First-principles data

| Compound | Space group | Functional | ΔEf [eV/atom] | measured |
|---|---|---|---|---|
| Sr₂UZrO₆ | P2₁/c | r2SCAN+U | -3.55 | - |
| SrPtP | P6̄m2 | r2SCAN+rVV10 | -1.23 | - |
| CsRbPtAs₂ | Cmcm | r2SCAN+rVV10 | -0.64 | - |
| LiO₂ | R3̄m | r²SCAN | -0.99 | - |
| Cs2Se | Pnma | rev-vdW-DF2 | -1.14 | - |
| CsCoFeO₄ | C2 | r2SCAN+U | -1.43 | - |
| KMnCl₄ | R3̄ | PBE | -1.36 | - |
| Ta₂VGe₆ | C222 | r²SCAN | -0.17 | - |
| Li₂Ni₃PdGe₂ | R3m | r²SCAN | -0.37 | - |
| Ba₂Lu₂O₄Te | P1̄ | PBE | -2.89 | - |
| Hg₂NiWO₆ | P1̄ | r2SCAN+U | -1.21 | - |
| LuPtGe | P6̄m2 | r²SCAN | -1.13 | - |
| Na₄MnOF₄ | P3m1 | r2SCAN+U | -2.74 | - |
| Ba₂PdWO₆ | Fm3̄m | r2SCAN+U | -2.41 | - |
| LuAlO₃ | R3̄c | r²SCAN | -3.55 | - |
| WIr₃ | P6₃/mmc | PBE | -0.30 | - |
| TaW₃C | P4/mmm | r²SCAN | -0.11 | - |
| SrLu₂BeO₅ | I4/mcm | r²SCAN | -3.46 | - |
| rock-salt NaBr | Fm-3m | PBE | -1.58 | formation enthalpy = -361.4 kJ/mol (B1, 298 K) |
| NaFePO4 | Cmcm | PBE | -1.85 | - |
| Eu(OH)₂Br | P2₁/m | r2SCAN+rVV10 | -1.96 | - |
| Tl₂AgSbSe₄ | I4̄2m | r2SCAN+rVV10 | -0.29 | - |
| Ag2Nb4O11 | Cm | r²SCAN | -2.40 | - |
| NiBe₃ | I4/mmm | r²SCAN | -0.29 | - |